| crystal | symmetry | theory | result |
|---|---|---|---|
| Y₈SbP₃Te₄ | R3̄m, no. 166 | r2SCAN+rVV10 | total DOS at the Fermi energy calculated with SOC 0.35 per eV per atom |
| chromium thorium nitride Cr₂Th₃N₆ | I4/mmm, no. 139 | DFT (r2SCAN) | total DOS at the Fermi energy calculated with SOC 0.24 per eV per atom |
| Sc-Co-Pd-Sn compound ScCoPdSn | F4̄3m, no. 216 | DFT (r2SCAN) | total DOS at the Fermi energy calculated with SOC 0.39 per eV per atom |
| Nb-Pd-Pt compound NbPd₂Pt | Pmmn, no. 59 | DFT (r2SCAN) | total DOS at the Fermi energy calculated with SOC 0.55 per eV per atom |
| Pt-Ga-Sn compound Pt₆GaSn | P4/mmm, no. 123 | DFT (r2SCAN) | total DOS at the Fermi energy calculated with SOC 0.43 per eV per atom |
| Ra-Th-Bi compound RaThBi₂ | R3̄m, no. 166 | r2SCAN+rVV10 | total DOS at the Fermi energy calculated with SOC 0.04 per eV per atom |
| potassium scandium bismuth sulfide K₂Sc₂Bi₂S | I4/mmm, no. 139 | r2SCAN+rVV10 | total DOS at the Fermi energy calculated with SOC 0.08 per eV per atom |
| Sr-Pt-Zn compound SrPtZn₂ | Pnma, no. 62 | DFT (r2SCAN) | total DOS at the Fermi energy calculated with SOC 0.32 per eV per atom |
| Ca-Rh-Bi compound CaRhBi₂ | Cmcm, no. 63 | r2SCAN+rVV10 | total DOS at the Fermi energy calculated with SOC 0.31 per eV per atom |
| Y2HfNbN4 | P2/m | DFT (r2SCAN) | total DOS at the Fermi energy calculated with SOC 0.32 per eV per atom; E_coh with spin-orbit coupling 6.72 eV atom⁻¹ |
| Sc₅Sb₂As | Pnma, no. 62 | DFT (r2SCAN) | total DOS at the Fermi energy calculated with SOC 0.72 per eV per atom |
| strontium manganese indium telluride Sr₂MnInTe₅ | Cmc2₁, no. 36 | r2SCAN+rVV10 | total DOS at the Fermi energy calculated with SOC 0.20 per eV per atom |
| Mn-Pd-Au compound MnPd₁₄Au | P4/mmm, no. 123 | DFT (r2SCAN) | total DOS at the Fermi energy calculated with SOC 1.20 per eV per atom |
| potassium copper uranium selenide KCuUSe₄ | P2₁/m, no. 11 | r2SCAN+rVV10 | total DOS at the Fermi energy calculated with SOC 0.25 per eV per atom |
| Ir-Zn compound Ir₃Zn₂ | R3̄m, no. 166 | DFT (r2SCAN) | total DOS at the Fermi energy calculated with SOC 0.39 per eV per atom; E_coh with spin-orbit coupling 4.57 eV atom⁻¹ |
| Ni-Pt compound Ni₅Pt₄ | C2/m, no. 12 | DFT (r2SCAN) | total DOS at the Fermi energy calculated with SOC 1.07 per eV per atom; E_coh with spin-orbit coupling 4.91 eV atom⁻¹ |
| L12 GaPt₃ | - | DFT (r2SCAN) | total DOS at the Fermi energy calculated with SOC 0.60 per eV per atom |
| Pt-Pd-Sn compound Pt₂PdSn | P4/mmm, no. 123 | DFT (r2SCAN) | total DOS at the Fermi energy calculated with SOC 0.23 per eV per atom |
| nickel tin germanide Ni₅SnGe | P4/mmm, no. 123 | DFT (r2SCAN) | total DOS at the Fermi energy calculated with SOC 0.20 per eV per atom |
| Cu-Au-Zn compound Cu₂Au₄Zn₃ | C2/m, no. 12 | DFT (r2SCAN) | total DOS at the Fermi energy calculated with SOC 0.26 per eV per atom |
| iridium gallium boride IrGaB | Cmcm, no. 63 | DFT (r2SCAN) | total DOS at the Fermi energy calculated with SOC 0.29 per eV per atom |
| Ba2Mg6Au3 | P-62m | DFT (r2SCAN) | total DOS at the Fermi energy calculated with SOC 0.52 per eV per atom |
| La2Pd4AuZn3 | P-4m2 | DFT (r2SCAN) | total DOS at the Fermi energy calculated with SOC 0.45 per eV per atom |
| HfSbS₄ | C2/m, no. 12 | r2SCAN+rVV10 | total DOS at the Fermi energy calculated with SOC 0.31 per eV per atom |